Task: estimate the LDA (SIESTA, unrelaxed, basis: double-ζ polarised, mesh ang: 28, transmission mesh ang: 130) result for a (10-14) GB in Ru.
Answer: GB resistance-area product (RA) 0.5693 fΩ m²

Task: estimate the LDA (CP2K, on a learned potential's structure) result for Mo Σ9(114) GB + S_i (site 1, 2× cell).
Answer: GB resistance-area product (RA) 0.9728 fΩ m²

Q: What does LDA (CP2K, unrelaxed, minimal basis) give for a Σ19(331) grain boundary in Cu with a vacancy at the tight site (2× supercell)?
A: The GB resistance-area product (RA) is 0.3154 fΩ m².

Task: estimate the LDA (CP2K, unrelaxed, basis: double-ζ polarised) result for the W Σ5(310) grain boundary with substitutional Si at the tight site.
Answer: GB resistance-area product (RA) 2.029 fΩ m²

Task: estimate the LDA (SIESTA, on a learned potential's structure, single-ζ) result for a Σ5(210) grain boundary in Rh with substitutional Cl at the loose site.
Answer: GB resistance-area product (RA) 0.6341 fΩ m²

Q: What does LDA (CP2K, unrelaxed, minimal basis) give for a Σ3 twist (110) grain boundary in Cu, second form, with S for its roomy atom?
A: The GB resistance-area product (RA) is 0.6163 fΩ m².

Q: What does LDA (SIESTA, unrelaxed, basis: double-ζ polarised, transmission mesh ang: 130) give for a Σ11(332) copper grain boundary containing an interstitial carbon impurity at site 1?
A: The GB resistance-area product (RA) is 0.3916 fΩ m².

Task: estimate the r²SCAN (CP2K, on a learned potential's structure) result for the C-decorated Σ19(116) Mo grain boundary (boundary model 2, interstitial site 1).
Answer: GB resistance-area product (RA) 0.911 fΩ m²

Task: estimate the LDA (SIESTA, unrelaxed, minimal basis) result for a Σ9(114) grain boundary in Cu with O in hole 1.
Answer: GB resistance-area product (RA) 0.3532 fΩ m²

Q: What does LDA (CP2K, on a learned potential's structure) give for the F-doped Ru (10-11) GB (substitutional, loose site)?
A: The GB resistance-area product (RA) is 1.037 fΩ m².

Task: estimate the LDA (SIESTA, on a learned potential's structure, single-ζ) result for a Σ19(331) grain boundary in Ir with Si for its tight atom.
Answer: GB resistance-area product (RA) 0.8539 fΩ m²

Task: estimate the r²SCAN (our DFT code, on a learned potential's structure, cutoff ev: 550, lead ang: 30) result for a (10-12) grain boundary of ruthenium whose interstitial holes 1 and 3 are both filled by O.
Answer: GB resistance-area product (RA) 0.9431 fΩ m²

Q: What does LDA (SIESTA, unrelaxed, minimal basis) give for the C-doped Ru (10-13) GB (interstitial positions 1, 2 and 3 occupied)?
A: The GB resistance-area product (RA) is 0.5371 fΩ m².

Task: estimate the r²SCAN (our DFT code, on a learned potential's structure) result for the O-doped Mo Σ3(110) twist GB (interstitial site 1).
Answer: GB resistance-area product (RA) 1.168 fΩ m²

Q: What does LDA (CP2K, on a learned potential's structure) give for a Σ5 (310) boundary in molybdenum?
A: The GB resistance-area product (RA) is 0.6542 fΩ m².

Task: estimate the r²SCAN (our DFT code, on a learned potential's structure) result for a Σ11(113) tungsten grain boundary containing an interstitial boron impurity at site 1.
Answer: GB resistance-area product (RA) 1.453 fΩ m²

Task: estimate the r²SCAN (our DFT code, on a learned potential's structure) result for a Σ3(112) grain boundary in Mo with C for its roomy atom and O for its tight atom.
Answer: GB resistance-area product (RA) 2.183 fΩ m²

Task: estimate the r²SCAN (our DFT code, on a learned potential's structure) result for a (10-11) grain boundary in Ru with interstitial S at site 2.
Answer: GB resistance-area product (RA) 0.698 fΩ m²

Q: What does r²SCAN (CP2K, on a learned potential's structure) give for the W Σ17(410) GB with interstitial F at site 1?
A: The GB resistance-area product (RA) is 1.336 fΩ m².

Q: What does r²SCAN (CP2K, on a learned potential's structure) give for a (10-12) grain boundary in Ru, second form, with S in hole 1 and O in hole 3 and S for its tight atom?
A: The GB resistance-area product (RA) is 0.7586 fΩ m².

Q: What does r²SCAN (our DFT code, on a learned potential's structure, mesh ang: 32, transmission mesh ang: 200) give for a Σ3(111) grain boundary in Co?
A: The GB resistance-area product (RA) is 0.2193 fΩ m².

Q: What does r²SCAN (our DFT code, on a learned potential's structure) give for a Σ3(111) grain boundary in Rh with S at interstitial site 1?
A: The GB resistance-area product (RA) is 0.5278 fΩ m².

Q: What does r²SCAN (CP2K, on a learned potential's structure) give for a Σ3(111) grain boundary in Cu with B at interstitial site 1?
A: The GB resistance-area product (RA) is 0.5359 fΩ m².